Relaxed structures from a DFT study of an adlayer of CN on Al/Cu-terminated η2-CuAl(001) (axes b < c < a)

They can include metastable forms and reference structures, such as a clean host or a free molecule. Learned potentials proposed many of the starting structures, and made any amorphous part.

A slab (Al60C10Cu55N10), relaxed in rev-vdW-DF2 with the first 80 atoms held:
135
Lattice="11.861 0 0 -5.7262 10.3872 0 0 0 27.5" pbc="T T F"
Al 3.222 1.439 6
Cu 5.719 1.651 6.026
Al -0.295 3.516 6
Cu 2.202 3.728 6.026
Al 8.048 5.594 6
Cu -1.315 5.806 6.026
Al 4.531 7.671 6
Cu 7.028 7.883 6.026
Al 1.013 9.749 6
Cu 3.511 9.961 6.026
Al 8.217 1.863 6.053
Al 4.699 3.94 6.053
Al 1.182 6.018 6.053
Al -2.335 8.095 6.053
Al 6.008 10.173 6.053
Cu 1.074 1.818 7.314
Cu 9.417 3.895 7.314
Cu 5.9 5.973 7.314
Cu 2.382 8.05 7.314
Cu -1.135 10.128 7.314
Cu 10.333 1.429 7.399
Cu 6.815 3.507 7.399
Cu 3.298 5.584 7.399
Cu -0.219 7.662 7.399
Cu -3.737 9.739 7.399
Al 5.745 1.694 8.638
Al 2.228 3.772 8.638
Al -1.29 5.849 8.638
Al 7.054 7.926 8.638
Al 3.536 10.004 8.638
Al 2.954 0.985 8.86
Al -0.563 3.063 8.86
Al 7.78 5.14 8.86
Al 4.263 7.217 8.86
Al 0.745 9.295 8.86
Al 0.163 0.276 9.083
Al 8.507 2.353 9.083
Al 4.989 4.431 9.083
Al 1.472 6.508 9.083
Al -2.046 8.586 9.083
Cu 7.436 0.541 10.321
Cu 3.919 2.618 10.321
Cu 0.401 4.696 10.321
Cu -3.116 6.773 10.321
Cu 5.227 8.851 10.321
Cu 4.834 0.152 10.406
Cu 1.317 2.229 10.406
Cu -2.201 4.307 10.406
Cu 6.143 6.384 10.406
Cu 2.625 8.462 10.406
Al 9.552 0.107 11.668
Cu 0.189 0.319 11.694
Al 2.686 0.531 11.72
Al 6.035 2.185 11.668
Cu 8.532 2.397 11.694
Al -0.832 2.608 11.72
Al 2.517 4.262 11.668
Cu 5.015 4.474 11.694
Al 7.512 4.686 11.72
Al -1 6.34 11.668
Cu 1.497 6.551 11.694
Al 3.995 6.763 11.72
Al -4.518 8.417 11.668
Cu -2.02 8.629 11.694
Al 0.477 8.841 11.72
Cu 7.404 0.486 12.982
Cu 3.886 2.564 12.982
Cu 0.369 4.641 12.982
Cu -3.148 6.718 12.982
Cu 5.195 8.796 12.982
Cu 4.802 0.097 13.067
Cu 1.284 2.175 13.067
Cu -2.233 4.252 13.067
Cu 6.111 6.33 13.067
Cu 2.593 8.407 13.067
Al 0.214 0.362 14.305
Al 8.557 2.44 14.305
Al 5.04 4.517 14.305
Al 1.523 6.595 14.305
Al -1.995 8.672 14.305
Al 5.768 1.741 14.502
Al 2.261 3.838 14.512
Al -1.202 5.92 14.508
Al 2.934 0.971 14.619
Al 7.035 7.935 14.591
Al 7.803 5.163 14.694
Al 0.767 9.323 14.707
Al 3.511 9.976 14.683
Al -0.547 3.078 14.785
Al 4.274 7.245 14.78
Cu 6.715 3.379 15.928
Cu 4.118 2.964 15.955
Cu -2.866 7.155 16.003
Cu -0.293 7.545 16.012
Cu -3.805 9.535 16.032
Cu 7.648 0.983 16.073
Cu 10.235 1.245 16.125
Cu 0.657 5.072 16.1
Cu 3.184 5.407 16.119
Cu 5.475 9.211 16.074
Cu 3.08 1.05 17.032
Al 8.791 3.09 17.247
Cu 7.735 5.343 17.163
Cu 4.469 7.159 17.231
Cu 0.871 9.44 17.185
Cu -0.515 3.17 17.258
Al -1.62 5.441 17.333
Al 0.632 0.821 17.355
Al 5.518 1.319 17.398
Al 1.998 3.214 17.364
Al 5.293 4.782 17.421
Al -1.574 9.246 17.4
Al 7.348 7.716 17.863
Al 1.929 6.26 18.159
Al 9.419 0.423 18.327
C 2.156 8.209 18.269
N 2.597 9.317 18.412
C 5.462 2.71 18.892
C 0.072 6.317 18.928
C 5.687 7.659 18.94
C 7.713 5.532 19.047
C 8.463 2.28 19.076
C 2.37 4.162 19.123
N -1.081 6.137 19.069
C -3.111 8.457 19.113
C -0.472 3.209 19.155
N 5.264 3.841 19.166
N 0.482 0.192 19.305
C 11.164 0.178 19.274
N -2.049 8.917 19.335
N 4.645 7.427 19.446
N 2.491 5.157 19.743
N 8.48 1.401 19.867
N 7.758 5.639 20.215
N -0.443 3.183 20.325

A slab (Al60C10Cu55N10), relaxed in rev-vdW-DF2 with the first 80 atoms held:
135
Lattice="11.861 0 0 -5.7262 10.3872 0 0 0 27.5" pbc="T T F"
Al 3.222 1.439 6
Cu 5.719 1.651 6.026
Al -0.295 3.516 6
Cu 2.202 3.728 6.026
Al 8.048 5.594 6
Cu -1.315 5.806 6.026
Al 4.531 7.671 6
Cu 7.028 7.883 6.026
Al 1.013 9.749 6
Cu 3.511 9.961 6.026
Al 8.217 1.863 6.053
Al 4.699 3.94 6.053
Al 1.182 6.018 6.053
Al -2.335 8.095 6.053
Al 6.008 10.173 6.053
Cu 1.074 1.818 7.314
Cu 9.417 3.895 7.314
Cu 5.9 5.973 7.314
Cu 2.382 8.05 7.314
Cu -1.135 10.128 7.314
Cu 10.333 1.429 7.399
Cu 6.815 3.507 7.399
Cu 3.298 5.584 7.399
Cu -0.219 7.662 7.399
Cu -3.737 9.739 7.399
Al 5.745 1.694 8.638
Al 2.228 3.772 8.638
Al -1.29 5.849 8.638
Al 7.054 7.926 8.638
Al 3.536 10.004 8.638
Al 2.954 0.985 8.86
Al -0.563 3.063 8.86
Al 7.78 5.14 8.86
Al 4.263 7.217 8.86
Al 0.745 9.295 8.86
Al 0.163 0.276 9.083
Al 8.507 2.353 9.083
Al 4.989 4.431 9.083
Al 1.472 6.508 9.083
Al -2.046 8.586 9.083
Cu 7.436 0.541 10.321
Cu 3.919 2.618 10.321
Cu 0.401 4.696 10.321
Cu -3.116 6.773 10.321
Cu 5.227 8.851 10.321
Cu 4.834 0.152 10.406
Cu 1.317 2.229 10.406
Cu -2.201 4.307 10.406
Cu 6.143 6.384 10.406
Cu 2.625 8.462 10.406
Al 9.552 0.107 11.668
Cu 0.189 0.319 11.694
Al 2.686 0.531 11.72
Al 6.035 2.185 11.668
Cu 8.532 2.397 11.694
Al -0.832 2.608 11.72
Al 2.517 4.262 11.668
Cu 5.015 4.474 11.694
Al 7.512 4.686 11.72
Al -1 6.34 11.668
Cu 1.497 6.551 11.694
Al 3.995 6.763 11.72
Al -4.518 8.417 11.668
Cu -2.02 8.629 11.694
Al 0.477 8.841 11.72
Cu 7.404 0.486 12.982
Cu 3.886 2.564 12.982
Cu 0.369 4.641 12.982
Cu -3.148 6.718 12.982
Cu 5.195 8.796 12.982
Cu 4.802 0.097 13.067
Cu 1.284 2.175 13.067
Cu -2.233 4.252 13.067
Cu 6.111 6.33 13.067
Cu 2.593 8.407 13.067
Al 0.214 0.362 14.305
Al 8.557 2.44 14.305
Al 5.04 4.517 14.305
Al 1.523 6.595 14.305
Al -1.995 8.672 14.305
Al 5.786 1.794 14.464
Al 2.282 3.883 14.491
Al 3.577 10.117 14.452
Al 7.102 7.882 14.632
Al 2.969 0.995 14.737
Al -0.539 3.07 14.668
Al -1.307 5.828 14.652
Al 4.244 7.265 14.742
Al 0.726 9.347 14.727
Al 7.897 5.164 14.882
Cu 10.236 1.294 15.975
Cu 4.088 2.99 15.995
Cu -0.304 7.51 16.004
Cu 5.415 9.27 16.011
Cu 7.681 0.978 16.077
Cu 6.708 3.343 16.076
Cu 0.665 5.097 16.051
Cu 3.298 5.404 16.145
Cu -3.898 9.604 16.071
Cu -2.861 7.177 16.228
Cu 5.956 5.837 16.291
Cu -0.613 3.264 17.11
Al -1.734 9.23 17.142
Cu 2.934 1.119 17.234
Al 1.875 7.168 17.224
Cu 0.851 9.477 17.198
Al 5.542 1.382 17.259
Cu 4.371 7.45 17.332
Al 3.337 9.654 17.333
Al 0.415 0.986 17.363
Al 1.855 3.353 17.381
Al 6.77 7.998 17.801
N 9.555 3.787 18.149
C -1.581 4.755 18.146
Al 7.973 2.776 18.224
Al 4.504 5.389 18.512
Al -1.378 6.714 18.631
C 3.971 1.393 18.814
C -0.148 9.211 18.768
C 8.986 0.391 19.025
C 1.086 6.555 18.973
C 6.512 9.623 19.04
N -1.159 8.669 19.158
N 0.202 0.381 19.274
N 5.05 1.617 19.272
C 2.995 4.386 19.339
N 7.541 7.023 19.298
C 4.247 7.403 19.265
N 8.589 1.419 19.435
N 2.057 3.674 19.383
C 6.8 3.924 19.398
N 5.904 4.663 19.53
C -3.197 6.756 19.492
N 0.19 6.32 19.706
N 4.16 7.316 20.438

A slab (Al60C10Cu55N10), relaxed in rev-vdW-DF2 with the first 80 atoms held:
135
Lattice="11.861 0 0 -5.7262 10.3872 0 0 0 27.5" pbc="T T F"
Al 3.222 1.439 6
Cu 5.719 1.651 6.026
Al -0.295 3.516 6
Cu 2.202 3.728 6.026
Al 8.048 5.594 6
Cu -1.315 5.806 6.026
Al 4.531 7.671 6
Cu 7.028 7.883 6.026
Al 1.013 9.749 6
Cu 3.511 9.961 6.026
Al 8.217 1.863 6.053
Al 4.699 3.94 6.053
Al 1.182 6.018 6.053
Al -2.335 8.095 6.053
Al 6.008 10.173 6.053
Cu 1.074 1.818 7.314
Cu 9.417 3.895 7.314
Cu 5.9 5.973 7.314
Cu 2.382 8.05 7.314
Cu -1.135 10.128 7.314
Cu 10.333 1.429 7.399
Cu 6.815 3.507 7.399
Cu 3.298 5.584 7.399
Cu -0.219 7.662 7.399
Cu -3.737 9.739 7.399
Al 5.745 1.694 8.638
Al 2.228 3.772 8.638
Al -1.29 5.849 8.638
Al 7.054 7.926 8.638
Al 3.536 10.004 8.638
Al 2.954 0.985 8.86
Al -0.563 3.063 8.86
Al 7.78 5.14 8.86
Al 4.263 7.217 8.86
Al 0.745 9.295 8.86
Al 0.163 0.276 9.083
Al 8.507 2.353 9.083
Al 4.989 4.431 9.083
Al 1.472 6.508 9.083
Al -2.046 8.586 9.083
Cu 7.436 0.541 10.321
Cu 3.919 2.618 10.321
Cu 0.401 4.696 10.321
Cu -3.116 6.773 10.321
Cu 5.227 8.851 10.321
Cu 4.834 0.152 10.406
Cu 1.317 2.229 10.406
Cu -2.201 4.307 10.406
Cu 6.143 6.384 10.406
Cu 2.625 8.462 10.406
Al 9.552 0.107 11.668
Cu 0.189 0.319 11.694
Al 2.686 0.531 11.72
Al 6.035 2.185 11.668
Cu 8.532 2.397 11.694
Al -0.832 2.608 11.72
Al 2.517 4.262 11.668
Cu 5.015 4.474 11.694
Al 7.512 4.686 11.72
Al -1 6.34 11.668
Cu 1.497 6.551 11.694
Al 3.995 6.763 11.72
Al -4.518 8.417 11.668
Cu -2.02 8.629 11.694
Al 0.477 8.841 11.72
Cu 7.404 0.486 12.982
Cu 3.886 2.564 12.982
Cu 0.369 4.641 12.982
Cu -3.148 6.718 12.982
Cu 5.195 8.796 12.982
Cu 4.802 0.097 13.067
Cu 1.284 2.175 13.067
Cu -2.233 4.252 13.067
Cu 6.111 6.33 13.067
Cu 2.593 8.407 13.067
Al 0.214 0.362 14.305
Al 8.557 2.44 14.305
Al 5.04 4.517 14.305
Al 1.523 6.595 14.305
Al -1.995 8.672 14.305
Al 2.241 3.846 14.523
Al -1.2 5.891 14.526
Al 7.07 7.96 14.537
Al 2.921 0.998 14.611
Al 5.734 1.699 14.588
Al -0.551 3.068 14.666
Al 7.808 5.16 14.71
Al 3.526 9.988 14.658
Al 4.281 7.251 14.774
Al 0.774 9.326 14.767
Cu 4.131 2.996 15.982
Cu 6.73 3.368 15.957
Cu -2.885 7.135 15.989
Cu -0.301 7.516 16.04
Cu -3.81 9.57 15.968
Cu 7.639 0.967 16.123
Cu 10.254 1.264 16.071
Cu 0.66 5.082 16.131
Cu 3.183 5.436 16.098
Cu 5.512 9.22 16.092
Cu 3.204 1.004 17.018
Cu -0.494 3.173 17.101
Cu 7.75 5.339 17.176
Al 0.687 0.871 17.311
Al 8.83 3.099 17.27
Al 2.025 3.194 17.324
Al 5.308 4.986 17.34
Cu 4.297 7.334 17.27
Cu 0.944 9.309 17.255
Al -1.61 5.441 17.379
Al -1.637 9.158 17.385
Al 5.557 1.26 17.727
Al 6.901 7.611 17.698
Al 9.579 0.291 18.212
Al 1.787 6.163 18.178
N 2.99 9.045 18.236
C 2.337 8.034 18.257
C 5.409 2.913 18.877
C -3.483 8.279 18.904
C 8.637 2.204 19.069
C 2.34 4.102 19.111
N 5.201 4.056 19.06
C 7.826 5.277 19.069
C 0.002 6.276 19.067
C 5.499 7.45 19.137
N -2.394 8.67 19.118
C 11.308 0.161 19.215
N -1.138 6.022 19.193
C 0.315 10.351 19.191
N 0.598 0.39 19.346
N 8.749 1.267 19.782
N 2.385 5.072 19.782
N 4.69 7.292 19.973
N 0.485 9.504 19.986
N 7.882 5.189 20.235

A slab (Al60C12Cu55N12), relaxed in rev-vdW-DF2 with the first 80 atoms held:
139
Lattice="11.861 0 0 -5.7262 10.3872 0 0 0 27.5" pbc="T T F"
Al 3.222 1.439 6
Cu 5.719 1.651 6.026
Al -0.295 3.516 6
Cu 2.202 3.728 6.026
Al 8.048 5.594 6
Cu -1.315 5.806 6.026
Al 4.531 7.671 6
Cu 7.028 7.883 6.026
Al 1.013 9.749 6
Cu 3.511 9.961 6.026
Al 8.217 1.863 6.053
Al 4.699 3.94 6.053
Al 1.182 6.018 6.053
Al -2.335 8.095 6.053
Al 6.008 10.173 6.053
Cu 1.074 1.818 7.314
Cu 9.417 3.895 7.314
Cu 5.9 5.973 7.314
Cu 2.382 8.05 7.314
Cu -1.135 10.128 7.314
Cu 10.333 1.429 7.399
Cu 6.815 3.507 7.399
Cu 3.298 5.584 7.399
Cu -0.219 7.662 7.399
Cu -3.737 9.739 7.399
Al 5.745 1.694 8.638
Al 2.228 3.772 8.638
Al -1.29 5.849 8.638
Al 7.054 7.926 8.638
Al 3.536 10.004 8.638
Al 2.954 0.985 8.86
Al -0.563 3.063 8.86
Al 7.78 5.14 8.86
Al 4.263 7.217 8.86
Al 0.745 9.295 8.86
Al 0.163 0.276 9.083
Al 8.507 2.353 9.083
Al 4.989 4.431 9.083
Al 1.472 6.508 9.083
Al -2.046 8.586 9.083
Cu 7.436 0.541 10.321
Cu 3.919 2.618 10.321
Cu 0.401 4.696 10.321
Cu -3.116 6.773 10.321
Cu 5.227 8.851 10.321
Cu 4.834 0.152 10.406
Cu 1.317 2.229 10.406
Cu -2.201 4.307 10.406
Cu 6.143 6.384 10.406
Cu 2.625 8.462 10.406
Al 9.552 0.107 11.668
Cu 0.189 0.319 11.694
Al 2.686 0.531 11.72
Al 6.035 2.185 11.668
Cu 8.532 2.397 11.694
Al -0.832 2.608 11.72
Al 2.517 4.262 11.668
Cu 5.015 4.474 11.694
Al 7.512 4.686 11.72
Al -1 6.34 11.668
Cu 1.497 6.551 11.694
Al 3.995 6.763 11.72
Al -4.518 8.417 11.668
Cu -2.02 8.629 11.694
Al 0.477 8.841 11.72
Cu 7.404 0.486 12.982
Cu 3.886 2.564 12.982
Cu 0.369 4.641 12.982
Cu -3.148 6.718 12.982
Cu 5.195 8.796 12.982
Cu 4.802 0.097 13.067
Cu 1.284 2.175 13.067
Cu -2.233 4.252 13.067
Cu 6.111 6.33 13.067
Cu 2.593 8.407 13.067
Al 0.214 0.362 14.305
Al 8.557 2.44 14.305
Al 5.04 4.517 14.305
Al 1.523 6.595 14.305
Al -1.995 8.672 14.305
Al 2.267 3.862 14.49
Al -1.208 5.907 14.503
Al 7.073 7.966 14.518
Al 5.769 1.709 14.551
Al 3.515 10.009 14.646
Al 2.954 1.008 14.695
Al 7.801 5.151 14.681
Al -0.542 3.079 14.771
Al 4.261 7.254 14.754
Al 0.77 9.331 14.763
Cu 6.717 3.373 15.935
Cu -2.89 7.13 15.945
Cu -3.814 9.578 15.949
Cu 4.134 2.972 15.969
Cu -0.303 7.514 16.014
Cu 5.486 9.211 16.026
Cu 7.619 0.973 16.126
Cu 10.222 1.266 16.093
Cu 0.657 5.073 16.088
Cu 3.197 5.43 16.072
Cu 7.753 5.345 17.132
Cu 3.128 1.025 17.151
Cu -0.509 3.174 17.239
Cu 4.395 7.272 17.236
Cu 0.86 9.351 17.241
Al 0.616 0.806 17.326
Al 8.796 3.108 17.262
Al 2.001 3.207 17.342
Al 5.322 4.953 17.359
Al -1.623 5.466 17.374
Al -1.707 9.095 17.368
Al 6.852 7.603 17.583
Al 5.537 1.311 17.744
Al 1.823 6.205 18.119
C 2.367 8.07 18.206
Al 9.404 0.42 18.282
N 2.893 9.138 18.266
C 5.478 2.952 18.898
C -3.612 8.231 18.876
C 3.183 1.269 19.025
C 7.9 5.279 19.014
C 0.042 6.366 19.008
C 5.195 7.336 19.007
C 8.477 2.282 19.082
C -0.436 3.189 19.13
N 5.261 4.091 19.09
C 2.385 4.185 19.059
N -1.111 6.174 19.102
N -2.515 8.604 19.063
C 0.191 10.303 19.146
N 0.445 0.093 19.195
C 11.13 0.12 19.217
N 2.515 5.176 19.685
N 8.497 1.353 19.812
N 0.36 9.396 19.873
N 3.216 1.466 20.181
N 7.986 5.177 20.178
N 5.365 7.397 20.167
N -0.405 3.146 20.299

A slab (Al60C12Cu55N12), relaxed in rev-vdW-DF2 with the first 80 atoms held:
139
Lattice="11.861 0 0 -5.7262 10.3872 0 0 0 27.5" pbc="T T F"
Al 3.222 1.439 6
Cu 5.719 1.651 6.026
Al -0.295 3.516 6
Cu 2.202 3.728 6.026
Al 8.048 5.594 6
Cu -1.315 5.806 6.026
Al 4.531 7.671 6
Cu 7.028 7.883 6.026
Al 1.013 9.749 6
Cu 3.511 9.961 6.026
Al 8.217 1.863 6.053
Al 4.699 3.94 6.053
Al 1.182 6.018 6.053
Al -2.335 8.095 6.053
Al 6.008 10.173 6.053
Cu 1.074 1.818 7.314
Cu 9.417 3.895 7.314
Cu 5.9 5.973 7.314
Cu 2.382 8.05 7.314
Cu -1.135 10.128 7.314
Cu 10.333 1.429 7.399
Cu 6.815 3.507 7.399
Cu 3.298 5.584 7.399
Cu -0.219 7.662 7.399
Cu -3.737 9.739 7.399
Al 5.745 1.694 8.638
Al 2.228 3.772 8.638
Al -1.29 5.849 8.638
Al 7.054 7.926 8.638
Al 3.536 10.004 8.638
Al 2.954 0.985 8.86
Al -0.563 3.063 8.86
Al 7.78 5.14 8.86
Al 4.263 7.217 8.86
Al 0.745 9.295 8.86
Al 0.163 0.276 9.083
Al 8.507 2.353 9.083
Al 4.989 4.431 9.083
Al 1.472 6.508 9.083
Al -2.046 8.586 9.083
Cu 7.436 0.541 10.321
Cu 3.919 2.618 10.321
Cu 0.401 4.696 10.321
Cu -3.116 6.773 10.321
Cu 5.227 8.851 10.321
Cu 4.834 0.152 10.406
Cu 1.317 2.229 10.406
Cu -2.201 4.307 10.406
Cu 6.143 6.384 10.406
Cu 2.625 8.462 10.406
Al 9.552 0.107 11.668
Cu 0.189 0.319 11.694
Al 2.686 0.531 11.72
Al 6.035 2.185 11.668
Cu 8.532 2.397 11.694
Al -0.832 2.608 11.72
Al 2.517 4.262 11.668
Cu 5.015 4.474 11.694
Al 7.512 4.686 11.72
Al -1 6.34 11.668
Cu 1.497 6.551 11.694
Al 3.995 6.763 11.72
Al -4.518 8.417 11.668
Cu -2.02 8.629 11.694
Al 0.477 8.841 11.72
Cu 7.404 0.486 12.982
Cu 3.886 2.564 12.982
Cu 0.369 4.641 12.982
Cu -3.148 6.718 12.982
Cu 5.195 8.796 12.982
Cu 4.802 0.097 13.067
Cu 1.284 2.175 13.067
Cu -2.233 4.252 13.067
Cu 6.111 6.33 13.067
Cu 2.593 8.407 13.067
Al 0.214 0.362 14.305
Al 8.557 2.44 14.305
Al 5.04 4.517 14.305
Al 1.523 6.595 14.305
Al -1.995 8.672 14.305
Al 5.777 1.717 14.536
Al 2.268 3.859 14.482
Al -1.234 5.93 14.497
Al 7.035 7.92 14.615
Al 3.515 10.011 14.625
Al 2.953 0.994 14.702
Al 7.813 5.168 14.7
Al 0.767 9.335 14.745
Al -0.538 3.084 14.76
Al 4.278 7.255 14.78
Cu 4.141 2.964 15.947
Cu 6.733 3.37 15.945
Cu -0.271 7.502 15.992
Cu 5.442 9.227 16.005
Cu -3.806 9.559 15.991
Cu 7.63 0.975 16.111
Cu 10.238 1.267 16.061
Cu 0.658 5.059 16.075
Cu 3.179 5.426 16.075
Cu -2.902 7.175 16.094
Cu 3.138 1.046 17.161
Cu -0.459 3.132 17.232
Cu 7.814 5.261 17.166
Al -1.634 9.157 17.241
Cu 0.886 9.362 17.218
Al 0.635 0.799 17.312
Al 8.853 3.057 17.265
Al 2.031 3.218 17.328
Al 5.299 4.951 17.288
Al -1.546 5.422 17.316
Cu 4.312 7.292 17.262
Al 5.564 1.343 17.723
Al 1.775 6.163 18.143
Al 9.393 0.35 18.197
C 2.268 8.039 18.173
N 2.881 9.071 18.172
Al 7.709 7.41 18.315
C 5.462 2.99 18.879
C 5.838 7.54 18.908
C 3.178 1.285 19.038
C -0.02 6.3 19.005
C 8.51 2.206 19.074
C -0.451 3.144 19.126
N 5.231 4.131 19.055
C 2.368 4.165 19.072
C 7.798 5.355 19.083
N -1.174 6.109 19.124
C -2.388 8.711 19.057
C 0.211 10.35 19.145
N 0.433 0.063 19.176
C 11.118 0.091 19.152
N 4.775 7.318 19.368
N 2.443 5.14 19.731
N 8.507 1.261 19.784
N -3.223 8.295 19.78
N 0.331 9.422 19.856
N 3.217 1.452 20.198
N -0.465 3.112 20.296
N 7.847 5.289 20.255

A slab (Al60C12Cu55N12), relaxed in rev-vdW-DF2 with the first 80 atoms held:
139
Lattice="11.861 0 0 -5.7262 10.3872 0 0 0 27.5" pbc="T T F"
Al 3.222 1.439 6
Cu 5.719 1.651 6.026
Al -0.295 3.516 6
Cu 2.202 3.728 6.026
Al 8.048 5.594 6
Cu -1.315 5.806 6.026
Al 4.531 7.671 6
Cu 7.028 7.883 6.026
Al 1.013 9.749 6
Cu 3.511 9.961 6.026
Al 8.217 1.863 6.053
Al 4.699 3.94 6.053
Al 1.182 6.018 6.053
Al -2.335 8.095 6.053
Al 6.008 10.173 6.053
Cu 1.074 1.818 7.314
Cu 9.417 3.895 7.314
Cu 5.9 5.973 7.314
Cu 2.382 8.05 7.314
Cu -1.135 10.128 7.314
Cu 10.333 1.429 7.399
Cu 6.815 3.507 7.399
Cu 3.298 5.584 7.399
Cu -0.219 7.662 7.399
Cu -3.737 9.739 7.399
Al 5.745 1.694 8.638
Al 2.228 3.772 8.638
Al -1.29 5.849 8.638
Al 7.054 7.926 8.638
Al 3.536 10.004 8.638
Al 2.954 0.985 8.86
Al -0.563 3.063 8.86
Al 7.78 5.14 8.86
Al 4.263 7.217 8.86
Al 0.745 9.295 8.86
Al 0.163 0.276 9.083
Al 8.507 2.353 9.083
Al 4.989 4.431 9.083
Al 1.472 6.508 9.083
Al -2.046 8.586 9.083
Cu 7.436 0.541 10.321
Cu 3.919 2.618 10.321
Cu 0.401 4.696 10.321
Cu -3.116 6.773 10.321
Cu 5.227 8.851 10.321
Cu 4.834 0.152 10.406
Cu 1.317 2.229 10.406
Cu -2.201 4.307 10.406
Cu 6.143 6.384 10.406
Cu 2.625 8.462 10.406
Al 9.552 0.107 11.668
Cu 0.189 0.319 11.694
Al 2.686 0.531 11.72
Al 6.035 2.185 11.668
Cu 8.532 2.397 11.694
Al -0.832 2.608 11.72
Al 2.517 4.262 11.668
Cu 5.015 4.474 11.694
Al 7.512 4.686 11.72
Al -1 6.34 11.668
Cu 1.497 6.551 11.694
Al 3.995 6.763 11.72
Al -4.518 8.417 11.668
Cu -2.02 8.629 11.694
Al 0.477 8.841 11.72
Cu 7.404 0.486 12.982
Cu 3.886 2.564 12.982
Cu 0.369 4.641 12.982
Cu -3.148 6.718 12.982
Cu 5.195 8.796 12.982
Cu 4.802 0.097 13.067
Cu 1.284 2.175 13.067
Cu -2.233 4.252 13.067
Cu 6.111 6.33 13.067
Cu 2.593 8.407 13.067
Al 0.214 0.362 14.305
Al 8.557 2.44 14.305
Al 5.04 4.517 14.305
Al 1.523 6.595 14.305
Al -1.995 8.672 14.305
Al 2.267 3.862 14.491
Al -1.207 5.906 14.503
Al 7.073 7.966 14.518
Al 5.769 1.708 14.551
Al 3.515 10.008 14.646
Al 2.954 1.008 14.694
Al 7.801 5.151 14.681
Al -0.541 3.079 14.771
Al 4.261 7.253 14.754
Al 0.77 9.331 14.763
Cu 6.716 3.373 15.935
Cu -2.89 7.13 15.945
Cu -3.814 9.578 15.949
Cu 4.134 2.972 15.969
Cu -0.304 7.514 16.014
Cu 5.485 9.211 16.026
Cu 7.619 0.973 16.124
Cu 10.222 1.266 16.093
Cu 0.657 5.074 16.089
Cu 3.197 5.429 16.072
Cu 7.753 5.345 17.133
Cu 3.126 1.026 17.151
Cu -0.51 3.175 17.239
Cu 4.397 7.269 17.236
Cu 0.859 9.354 17.241
Al 0.615 0.806 17.327
Al 8.796 3.108 17.26
Al 2 3.207 17.344
Al 5.323 4.952 17.36
Al -1.622 5.468 17.375
Al -1.708 9.095 17.368
Al 6.851 7.602 17.584
Al 5.535 1.313 17.742
Al 1.831 6.206 18.121
C 2.364 8.075 18.205
Al 9.406 0.423 18.284
N 2.885 9.145 18.263
C 5.479 2.953 18.899
C -3.613 8.23 18.876
C 3.182 1.269 19.025
C 7.904 5.28 19.014
C 0.048 6.366 19.008
C 5.191 7.339 19.008
C 8.474 2.284 19.08
C -0.437 3.189 19.13
N 5.263 4.092 19.093
C 2.386 4.184 19.061
N -1.105 6.176 19.101
N -2.515 8.604 19.063
C 0.188 10.306 19.145
N 0.445 0.091 19.196
C 11.131 0.12 19.219
N 2.519 5.174 19.687
N 8.496 1.355 19.811
N 0.359 9.408 19.883
N 3.213 1.467 20.181
N 7.99 5.181 20.178
N 5.362 7.398 20.168
N -0.406 3.144 20.299
